- Pb₂YbSbO₆ in C2/m, #12: DFT (r2SCAN) effective density of states for holes at room temperature 5.1e+20 cm^-3, energy offset ΔE to the next same-spin valence band 0.03 eV, energy distance to the opposite-spin VBM 0.04 eV
- Y₂NbPd₉ in P4/mmm, #123: DFT (r2SCAN) average interband contribution to Im(ε) in the 800–2500 nm range 16
- Ta₂S₃ in P2₁/m, #11: DFT (r2SCAN) nearest-neighbour bond length d(Ta–S) 2.39 Å
- MgHf2Cu6 in P6/mmm: DFT (r2SCAN) wavelength at the reflectance minimum 410 nm, reflectance at the dip minimum 47 %
- CuCoMn4S8 in F-43m: DFT (r2SCAN) local magnetic moment on Cu -0.18 μ_B, local magnetic moment on Co -2.15 μ_B, local magnetic moment on Mn 3.62 μ_B
- Nb₂CrSi₂ in P4/mbm, #127: DFT (r2SCAN) Nb 4d contribution to N(EF) in states per eV per Nb atom 0.65, Cr 3d contribution to N(EF) in states per eV per Cr atom 0.65, Si 3p contribution to N(EF) in states per eV per Si atom 0.047
- SrCa2Sc6O12 in P-3: DFT (r2SCAN) effective hole mass parallel to the ab plane 4.8 m0, effective mass of holes in the c direction 2.7 m0
- Zr₄CoNiAs₂ in Pm, #6: DFT (r2SCAN) zirconium 4d occupation number per atom 3.1, occupied Zr 4d band centre relative to EF -2.11 eV, cobalt 3d occupation number per atom 7.8, occupied Co 3d band centre relative to EF -2.09 eV, nickel 3d occupation number per atom 8.8, occupied Ni 3d band centre relative to EF -2.28 eV
- monoclinic VTe2 in C2/m: r2SCAN+rVV10 density of electronic states at εF 0.53 per eV per atom
- NdTbBr₅ in P2₁/m, #11: r2SCAN+rVV10 shifted to the HSE06 gap static refractive index n(0) 2.36, electronic dielectric constant 5.56, real part of the complex refractive index at 589 nm 2.03, birefringence in the long-wavelength limit 0.342, birefringence at 589 nm 0.418, threshold energy for direct absorption of 1 per micrometer 1.09 eV
- SnCl₂·2H₂O in P2₁/c, #14: hybrid DFT (HSE06) calculated bandgap energy 4.77 eV
- Pt₂HfAl in P6₃/mmc, #194: DFT (r2SCAN) real part of the dielectric constant at a wavelength of 633 nm 7.0, imaginary part of the relative permittivity at 633 nm 12
- RbV3Cl12 in P-3: r2SCAN+U+rVV10 calculated bandgap energy 0.00 eV
- Ti₃O₃N₂ in Cm, #8: r2SCAN shifted to the HSE06 gap static refractive index n(0) 2.62, electronic dielectric constant 6.85, real part of the complex refractive index at 589 nm 2.80, birefringence in the long-wavelength limit 0.092, birefringence at 589 nm 0.151, Abbe number Vd 11
- RbTlY₂S₄ in P6̄m2, #187: r2SCAN+rVV10 density of states effective mass for electrons 3.1 m0, effective DOS Nc (T = 300 K) 1.4e+20 cm^-3, splitting between the lowest and second-lowest conduction bands 0.11 eV, mh* 0.94 m0, hole density-of-states effective mass 1.6 m0, effective density of states for holes at room temperature 5e+19 cm^-3
- Ca₃SiO₄Br₂ in P1̄, #2: DFT (r2SCAN) Si-site Vzz 1.77 ×10²¹ V/m², asymmetry parameter η of the Si EFG tensor 0.20